Relaxed structures from a DFT study of Si on P's site at the P core of the 30° Shockley partial in AlP (F-43m)

They can include metastable forms and reference structures, such as a clean host or a free molecule. Learned potentials proposed many of the starting structures, and made any amorphous part.

The defect in the dipole's cell (Al288P287Si, net moment 1 μB), relaxed in r2SCAN:
576
Lattice="20.7067 -18.9869 0.9243 19.6401 18.9869 -0.847 0 0 15.4947" pbc="T T T"
P 12.065 9.081 -0.365
Al 27.742 9.876 -0.306
P 16.602 5.924 -0.2
P 23.321 5.914 -0.169
Al 18.841 6.705 -0.168
Al 25.548 6.705 -0.224
P 18.817 9.076 -0.183
P 25.52 9.069 -0.228
Al 14.319 9.861 -0.25
Al 21.054 9.862 -0.178
P 14.346 12.239 -0.228
Al 16.597 13.025 -0.154
Al 23.291 13.025 -0.175
P 21.161 2.754 -0.088
Al 23.385 3.547 -0.113
Al 16.663 3.555 -0.133
P 21.058 12.233 -0.145
P 16.661 15.399 -0.07
P 23.319 15.394 -0.102
Al 14.693 0.398 0.05
Al 21.282 0.386 0.032
Al 18.914 16.205 -0.047
P 12.542 -0.435 0.13
Al 25.95 -2.766 0.22
Al 12.537 -2.804 0.272
P 28.295 -6.706 0.37
P 30.558 -3.474 0.365
Al 10.365 -6.074 0.456
Al 30.54 -5.878 0.459
P 10.392 -3.765 0.458
P 8.103 -6.763 0.57
Al 5.902 -2.777 0.67
Al 32.833 -2.755 0.777
P 5.916 -0.399 0.83
Al 3.771 0.424 0.931
P 39.805 -0.406 1.022
P 33.04 -0.384 1.148
Al 37.593 0.398 1.078
P 4.079 2.785 1.16
Al 6.357 3.56 1.224
P 6.415 5.934 1.329
Al 33.345 3.633 1.406
P 33.358 5.986 1.45
Al 8.681 6.679 1.493
P 11.024 2.705 1.597
P 31.107 2.936 1.595
P 13.213 5.913 1.645
Al 28.881 6.767 1.597
P 28.871 9.119 1.616
Al 10.941 9.891 1.551
P 9.237 -0.59 1.668
Al 13.259 3.536 1.714
P 26.672 5.931 1.709
Al 15.46 6.701 1.723
P 15.448 9.076 1.699
Al 24.404 9.862 1.716
P 24.4 12.228 1.746
P 17.799 2.761 1.825
P 24.507 2.757 1.83
Al 20.031 3.548 1.837
Al 26.718 3.564 1.76
P 19.967 5.917 1.777
Al 22.2 6.705 1.767
P 22.172 9.073 1.755
Al 17.693 9.862 1.752
P 17.71 12.235 1.784
Al 19.952 13.027 1.801
P 29.046 -0.409 1.923
Al 24.644 0.391 1.943
P 20.004 15.4 1.883
Al 22.245 16.206 1.859
P 15.737 -0.398 2.036
P 22.427 -0.407 1.972
Al 11.335 0.364 1.984
Al 17.949 0.395 1.987
Al 31.107 0.65 1.978
P 18.094 -16.215 2.12
Al 20.331 -15.415 2.085
P 20.33 -3.559 2.104
Al 15.847 -2.766 2.134
Al 22.562 -2.774 2.109
P 20.393 -13.042 2.163
Al 22.637 -12.254 2.173
Al 15.948 -12.228 2.219
P 15.945 -9.864 2.246
P 22.657 -9.879 2.201
Al 18.177 -9.08 2.203
Al 24.902 -9.095 2.244
P 18.153 -6.712 2.187
P 24.895 -6.719 2.217
Al 20.387 -5.928 2.171
P 13.632 -3.569 2.227
P 27.102 -3.554 2.197
Al 29.347 -2.756 2.246
Al 13.674 -5.937 2.268
Al 27.14 -5.932 2.285
Al 9.235 -2.872 2.308
P 29.408 -9.913 2.38
Al 11.472 -9.109 2.378
P 11.46 -6.757 2.413
P 31.668 -6.701 2.425
Al 6.987 -5.969 2.514
Al 33.929 -5.948 2.623
P 7.005 -3.61 2.566
Al 7.26 0.382 2.637
P 33.983 -3.569 2.704
Al 36.257 -2.791 2.797
P 2.732 -0.405 2.876
Al 0.53 0.404 2.925
P 36.466 -0.419 2.994
Al 34.271 0.391 3.07
P 7.534 2.72 3.145
P 34.406 2.769 3.309
Al 32.246 6.751 3.409
Al 9.819 3.452 3.466
Al 29.999 3.699 3.544
P 9.817 5.853 3.46
P 29.995 6.036 3.53
P 12.065 9.076 3.51
Al 12.061 6.684 3.559
Al 25.55 6.719 3.649
P 25.527 9.085 3.644
Al 14.315 9.863 3.625
Al 27.752 9.891 3.565
P 14.338 12.244 3.649
P 14.406 2.751 3.692
P 27.835 2.774 3.697
Al 16.652 3.541 3.743
P 16.594 5.913 3.675
P 23.326 5.92 3.703
Al 18.836 6.7 3.707
P 18.818 9.073 3.69
Al 21.057 9.864 3.696
P 21.069 12.237 3.728
Al 16.59 13.024 3.722
Al 23.306 13.033 3.697
P 21.163 2.757 3.783
Al 23.383 3.552 3.759
P 16.644 15.399 3.811
P 23.359 15.408 3.77
Al 18.896 16.201 3.829
P 19.094 -0.404 3.916
P 25.735 -0.411 3.912
Al 14.544 0.389 3.936
Al 21.305 0.39 3.899
Al 27.931 0.4 3.852
P 21.428 -16.209 4.019
Al 23.68 -15.414 4.028
Al 19.204 -2.771 4.034
P 12.296 -0.41 4.049
Al 16.994 -15.413 4.072
P 17.044 -13.04 4.143
P 23.75 -13.04 4.114
Al 19.28 -12.248 4.108
P 19.292 -9.876 4.137
Al 21.531 -9.089 4.134
P 21.514 -6.717 4.116
Al 17.034 -5.93 4.127
Al 23.754 -5.936 4.141
P 16.982 -3.564 4.065
P 23.701 -3.565 4.068
Al 25.938 -2.774 4.103
Al 26.001 -12.255 4.179
P 26.032 -9.876 4.195
Al 14.83 -9.087 4.196
P 14.809 -6.724 4.187
P 28.295 -6.704 4.245
P 30.568 -3.479 4.241
Al 12.493 -2.774 4.152
P 12.606 -9.887 4.283
Al 28.285 -9.096 4.294
Al 10.312 -5.918 4.331
Al 30.543 -5.885 4.334
P 10.263 -3.522 4.344
P 8.097 -6.735 4.442
Al 5.964 -2.787 4.544
Al 32.855 -2.775 4.639
P 6.212 -0.411 4.651
Al 3.956 0.394 4.77
P 39.738 -0.409 4.908
P 33.145 -0.42 5
Al 37.531 0.401 4.971
Al 31.084 0.65 4.951
P 4.115 2.766 5.025
Al 6.384 3.539 5.078
P 6.426 5.918 5.188
Al 33.353 3.629 5.271
P 33.361 5.982 5.328
P 31.123 2.919 5.444
Al 8.685 6.679 5.363
Al 10.941 9.89 5.424
P 10.981 2.68 5.5
P 13.202 5.896 5.523
Al 28.875 6.775 5.484
P 28.869 9.126 5.49
Al 13.242 3.514 5.6
Al 26.707 3.571 5.626
P 19.968 5.915 5.649
P 26.667 5.937 5.58
Al 15.452 6.692 5.597
Al 22.201 6.702 5.64
P 15.445 9.069 5.571
P 22.171 9.07 5.629
Al 17.691 9.857 5.624
Al 24.403 9.857 5.592
P 24.395 12.222 5.625
P 17.803 2.759 5.695
P 24.498 2.759 5.702
Al 20.035 3.546 5.71
P 17.711 12.232 5.654
Al 19.953 13.027 5.671
P 20.007 15.4 5.746
Al 22.247 16.21 5.72
P 15.748 -0.406 5.843
P 29.144 -0.375 5.776
Al 17.959 0.393 5.828
Al 24.613 0.392 5.833
P 22.406 -0.41 5.856
P 18.078 -16.214 5.999
Al 20.318 -15.413 5.963
P 20.387 -13.04 6.039
Al 22.629 -12.247 6.049
Al 20.386 -5.93 6.049
P 20.327 -3.561 5.985
Al 15.854 -2.774 5.99
Al 22.558 -2.776 5.987
Al 15.949 -12.23 6.095
P 15.945 -9.866 6.126
P 22.655 -9.874 6.075
Al 18.177 -9.082 6.08
Al 24.901 -9.09 6.121
P 18.153 -6.714 6.067
P 24.898 -6.713 6.092
Al 13.682 -5.948 6.125
P 13.641 -3.582 6.062
P 27.115 -3.542 6.07
Al 29.362 -2.732 6.117
Al 11.24 0.367 6.059
Al 11.472 -9.112 6.218
P 11.462 -6.758 6.214
Al 27.145 -5.923 6.16
P 29.409 -9.914 6.251
P 31.666 -6.702 6.301
Al 6.982 -5.986 6.403
Al 9.203 -2.896 6.401
Al 33.923 -5.938 6.504
P 6.978 -3.628 6.481
P 33.966 -3.557 6.598
Al 36.238 -2.779 6.679
P 2.763 -0.398 6.673
Al 0.549 0.403 6.749
Al 7.117 0.412 6.716
P 36.394 -0.404 6.891
Al 34.182 0.426 7.01
P 7.503 2.752 7.042
P 9.208 -0.587 7.088
P 34.388 2.789 7.196
P 9.81 5.867 7.337
Al 32.237 6.758 7.283
Al 9.803 3.473 7.365
Al 29.993 3.642 7.407
P 30 5.998 7.392
Al 12.059 6.688 7.435
P 12.065 9.079 7.383
Al 27.744 9.875 7.443
P 16.6 5.921 7.547
Al 25.548 6.707 7.529
P 25.521 9.073 7.521
Al 14.317 9.863 7.497
P 14.343 12.242 7.517
P 14.431 2.755 7.564
P 27.816 2.784 7.559
Al 23.386 3.548 7.64
Al 16.666 3.553 7.614
P 23.322 5.915 7.579
Al 18.841 6.703 7.58
P 18.816 9.074 7.564
Al 21.054 9.861 7.57
P 21.057 12.231 7.602
Al 16.595 13.027 7.592
Al 23.29 13.02 7.574
P 23.31 15.39 7.647
Al 27.964 0.425 7.678
P 21.162 2.754 7.66
P 16.655 15.401 7.675
Al 18.908 16.205 7.698
P 19.061 -0.401 7.795
P 25.76 -0.401 7.761
Al 14.695 0.399 7.787
Al 21.283 0.386 7.781
P 21.436 -16.211 7.883
Al 23.689 -15.417 7.889
P 16.966 -3.558 7.941
P 23.705 -3.561 7.94
Al 19.192 -2.769 7.909
P 12.533 -0.447 7.872
Al 16.981 -15.413 7.952
P 17.041 -13.04 8.02
P 23.752 -13.043 7.978
Al 26.007 -12.27 8.045
Al 19.276 -12.248 7.984
P 19.293 -9.876 8.012
Al 21.53 -9.089 8.01
P 21.516 -6.717 7.991
Al 17.024 -5.927 8.002
Al 23.756 -5.932 8.015
Al 12.559 -2.821 8.02
Al 25.943 -2.765 7.974
P 26.033 -9.887 8.065
Al 14.82 -9.084 8.071
P 14.795 -6.717 8.065
P 28.293 -6.708 8.119
P 30.559 -3.48 8.116
P 12.588 -9.868 8.154
Al 28.284 -9.099 8.166
Al 10.365 -6.079 8.195
Al 30.539 -5.88 8.208
P 10.399 -3.756 8.198
P 8.104 -6.76 8.319
Al 5.889 -2.794 8.431
Al 32.83 -2.727 8.534
P 5.932 -0.411 8.566
Al 3.774 0.425 8.67
P 39.784 -0.404 8.759
Al 37.568 0.397 8.818
P 32.991 -0.366 8.901
P 4.087 2.783 8.908
Al 6.369 3.546 8.978
P 6.419 5.923 9.072
Al 33.312 3.621 9.16
P 33.353 5.979 9.2
Al 8.681 6.684 9.244
P 31.086 2.919 9.319
Al 28.884 6.761 9.349
Al 10.941 9.893 9.299
P 9.254 -0.597 9.367
P 11.029 2.712 9.351
P 13.215 5.916 9.394
P 15.448 9.078 9.445
P 28.873 9.115 9.362
Al 13.269 3.541 9.468
Al 26.727 3.557 9.52
P 19.968 5.916 9.524
P 26.675 5.926 9.457
Al 15.462 6.703 9.471
Al 22.201 6.703 9.516
P 22.173 9.072 9.503
Al 17.693 9.863 9.499
Al 24.405 9.86 9.467
P 17.708 12.237 9.53
P 24.399 12.227 9.496
Al 19.95 13.028 9.548
P 29.005 -0.422 9.615
P 17.802 2.76 9.572
P 24.512 2.756 9.58
Al 20.034 3.547 9.586
P 19.998 15.401 9.628
Al 22.238 16.206 9.61
P 22.426 -0.407 9.723
Al 11.365 0.379 9.733
Al 17.95 0.394 9.73
Al 24.644 0.389 9.698
Al 20.322 -15.416 9.831
P 15.734 -0.399 9.773
P 18.084 -16.216 9.867
P 20.389 -13.043 9.91
Al 22.632 -12.255 9.92
P 22.654 -9.881 9.948
P 18.153 -6.714 9.937
Al 20.386 -5.929 9.92
P 20.329 -3.56 9.854
P 27.094 -3.562 9.944
Al 15.853 -2.768 9.88
Al 22.561 -2.774 9.859
Al 31.062 0.644 9.915
Al 15.941 -12.232 9.97
P 15.943 -9.867 9.996
Al 18.175 -9.082 9.951
Al 24.899 -9.096 9.991
P 24.891 -6.722 9.964
Al 13.678 -5.942 10.014
Al 27.135 -5.934 10.033
P 13.639 -3.573 9.977
Al 29.332 -2.741 9.983
P 29.407 -9.911 10.126
Al 11.474 -9.114 10.12
P 11.463 -6.76 10.149
Al 9.234 -2.907 10.057
P 31.667 -6.699 10.173
Al 6.987 -5.975 10.269
P 7 -3.613 10.319
Al 33.927 -5.941 10.37
Al 7.235 0.39 10.387
P 33.981 -3.565 10.451
Al 36.252 -2.783 10.544
P 2.723 -0.405 10.606
P 36.457 -0.414 10.738
Al 0.52 0.405 10.658
Al 34.243 0.369 10.828
P 7.547 2.718 10.898
P 34.389 2.757 11.057
Al 9.837 3.465 11.232
P 9.818 5.862 11.205
Al 32.241 6.751 11.157
Al 30.03 3.683 11.295
P 29.996 6.028 11.279
Al 12.064 6.691 11.31
P 12.066 9.081 11.257
Al 27.753 9.883 11.314
P 14.414 2.756 11.441
P 27.857 2.758 11.444
P 16.597 5.916 11.422
Al 25.554 6.713 11.398
P 18.818 9.075 11.437
P 25.527 9.079 11.393
Al 14.317 9.867 11.372
Al 21.056 9.865 11.443
P 14.338 12.246 11.393
Al 23.303 13.032 11.448
P 21.167 2.756 11.532
Al 16.657 3.544 11.49
Al 23.389 3.548 11.51
P 23.328 5.917 11.451
Al 18.838 6.702 11.454
P 21.066 12.238 11.474
Al 16.59 13.028 11.469
P 23.355 15.407 11.516
Al 27.963 0.373 11.589
P 16.643 15.402 11.556
Al 18.894 16.204 11.577
P 19.093 -0.403 11.664
P 25.746 -0.409 11.662
Al 14.545 0.392 11.675
Al 21.308 0.389 11.65
P 21.425 -16.209 11.761
Al 16.974 -15.419 11.818
Al 23.678 -15.414 11.774
P 16.98 -3.561 11.815
P 23.699 -3.565 11.816
Al 19.202 -2.77 11.783
P 12.305 -0.404 11.784
P 17.04 -13.044 11.891
P 23.749 -13.039 11.858
Al 19.275 -12.25 11.855
Al 26.001 -12.254 11.921
P 19.29 -9.877 11.885
P 26.033 -9.875 11.938
Al 14.828 -9.086 11.944
Al 21.529 -9.09 11.882
P 14.807 -6.723 11.938
P 21.512 -6.718 11.864
Al 17.032 -5.929 11.875
Al 23.753 -5.936 11.889
Al 12.487 -2.771 11.896
Al 25.937 -2.77 11.85
P 12.605 -9.885 12.03
Al 28.286 -9.093 12.042
P 28.298 -6.702 11.991
P 30.572 -3.463 11.98
Al 10.315 -5.929 12.069
Al 30.543 -5.868 12.078
P 10.269 -3.546 12.075
P 8.098 -6.744 12.191
Al 5.96 -2.786 12.307
Al 32.866 -2.756 12.393
P 6.18 -0.408 12.381
Al 3.941 0.396 12.504
Al 31.124 0.645 12.517
P 39.742 -0.407 12.65
Al 37.535 0.399 12.711
P 33.191 -0.429 12.798
P 4.11 2.768 12.768
Al 6.378 3.546 12.831
P 6.425 5.926 12.928
Al 33.34 3.628 13.019
P 33.363 5.984 13.076
Al 8.686 6.681 13.113
P 11.015 2.718 13.234
P 31.134 2.899 13.209
Al 28.882 6.767 13.231
P 28.871 9.12 13.24
Al 10.941 9.895 13.171
Al 13.252 3.538 13.346
P 13.214 5.916 13.271
P 26.673 5.928 13.328
Al 15.46 6.703 13.345
P 15.45 9.078 13.317
Al 24.399 9.851 13.338
P 17.804 2.76 13.443
Al 26.725 3.558 13.366
P 19.968 5.914 13.396
Al 22.2 6.7 13.387
P 22.168 9.066 13.376
Al 17.695 9.863 13.371
P 17.713 12.236 13.401
P 24.387 12.212 13.372
Al 19.954 13.03 13.418
P 29.192 -0.356 13.527
P 24.51 2.756 13.452
Al 20.034 3.546 13.457
P 20.008 15.403 13.493
Al 22.249 16.212 13.469
P 15.742 -0.402 13.591
P 22.417 -0.408 13.609
Al 17.954 0.393 13.575
Al 24.633 0.389 13.583
P 18.076 -16.214 13.74
Al 20.315 -15.414 13.707
P 20.327 -3.559 13.734
Al 15.844 -2.769 13.738
Al 22.559 -2.775 13.735
P 20.388 -13.04 13.784
Al 15.949 -12.227 13.842
Al 22.63 -12.247 13.794
P 22.656 -9.873 13.821
Al 18.177 -9.08 13.827
P 18.152 -6.712 13.815
P 24.9 -6.712 13.838
Al 20.385 -5.928 13.796
P 13.631 -3.575 13.812
P 27.121 -3.54 13.813
Al 29.363 -2.704 13.85
Al 11.226 0.384 13.791
P 15.945 -9.863 13.875
Al 24.903 -9.089 13.866
Al 13.675 -5.941 13.873
Al 27.147 -5.919 13.905
P 29.41 -9.912 13.999
Al 11.471 -9.109 13.965
P 11.458 -6.756 13.963
P 31.666 -6.697 14.046
Al 9.208 -2.878 14.136
Al 6.973 -5.99 14.15
P 6.979 -3.648 14.223
Al 33.926 -5.944 14.252
P 33.975 -3.567 14.344
Al 36.245 -2.779 14.428
P 2.764 -0.395 14.42
Al 0.553 0.403 14.495
Al 7.099 0.428 14.455
P 36.433 -0.407 14.652
Al 34.23 0.427 14.741
Si 9.214 -0.555 14.803
P 7.479 2.78 14.79
P 34.401 2.791 14.939
Al 32.239 6.763 15.025
Al 9.794 3.456 15.096
Al 30.01 3.638 15.139
P 9.81 5.861 15.083
P 30.006 5.995 15.148
Al 12.056 6.689 15.181
P 14.433 2.758 15.31
P 27.831 2.783 15.314
Al 28.005 0.426 15.415
P 19.058 -0.4 15.542
P 25.792 -0.399 15.521
P 21.434 -16.21 15.627
Al 23.688 -15.416 15.635
Al 16.991 -15.41 15.698
P 23.754 -13.042 15.724
Al 19.281 -12.246 15.731
P 21.519 -6.715 15.737
Al 17.02 -5.924 15.749
P 16.961 -3.555 15.688
P 23.711 -3.558 15.687
Al 19.188 -2.767 15.656
P 17.047 -13.038 15.766
Al 26.009 -12.267 15.79
P 19.296 -9.874 15.759
P 26.035 -9.884 15.811
Al 14.818 -9.079 15.818
Al 21.533 -9.087 15.757
P 14.791 -6.712 15.812
Al 23.759 -5.931 15.761
P 12.586 -9.862 15.904
Al 28.286 -9.098 15.914
